First-principles data

Within r2SCAN+rVV10, K3NaTh2Te6 (C2/m) is found to have a volume per atom of 37.3 A^3/atom.

Within r2SCAN meta-GGA, Hf2Zr4Sn3C3 (C2/c) is found to have a per-atom electron population of the occupied Hf(5d) states of 3.0, a per-atom electron population of the occupied Zr(4d) states of 3.0, a barycentre of the filled part of the Zr 4d band referenced to the Fermi energy of -2.90 eV, a per-atom electron population of the occupied Sn(5s) states of 1.4, a barycentre of the filled part of the Sn 5s band referenced to the Fermi energy of -7.76 eV and a per-atom electron population of the occupied Sn(5p) states of 2.8.

Within r2SCAN meta-GGA, BaGaAlH2 (P3m1) is found to have a volume per atom of 18.0 A^3/atom.

Within r2SCAN meta-GGA, Cs2RbCdF6 (Fm-3m) is found to have a volume per atom of 21.3 A^3/atom.